Calculated properties

Calculations on the (001) surface of PtSbAs [P21/c] (9.4 Å film) with TM yield a density of states within about 0.2 eV of the Fermi level of 0.380 states/eV per atom.

Calculations on Ni5 Ru4 V4 (100) [No. 87] (13.8 Å film) with DFT (r2SCAN) yield a density of states within about 0.2 eV of the Fermi level of 0.878 states/eV per atom.

With MS-B86bl, we obtain for Au3 Ca2 Sr1 (101) [No. 123] (6.9 Å film) a density of states within about 0.2 eV of the Fermi level of 0.512 states/eV per atom.

With r2SCAN+rVV10, we obtain for a two-dimensional crystal of Re1 S4 Zr1 [No. 12] (3 layers) a density of states within about 0.2 eV of the Fermi level of 0.356 states/eV per atom.

Calculations on Ga1 Mg1 Sc1 (10$\bar{1}$0) [No. 194] (8.2 Å film) with hybrid DFT (HSE06) yield a density of states within about 0.2 eV of the Fermi level of 0.799 states/eV per atom.

Calculations on C3 N2 Ti6 (110) [No. 12] (8.7 Å film) with SG4 yield a density of states within about 0.2 eV of the Fermi level of 0.536 states/eV per atom.

With r2SCAN+SOC, we obtain for the (101) surface of Pd3ZnIn2 [P4/mmm] (12.0 Å film) a density of states within about 0.2 eV of the Fermi level of 0.359 states/eV per atom.

Calculations on Co1 Ir2 Ru1 (100) [No. 139] (3.7 Å film) with BLYP yield a density of states within about 0.2 eV of the Fermi level of 1.864 states/eV per atom, a spin polarisation near the Fermi level of -11.36 % and a largest spin moment on one atom of 1.233 μB.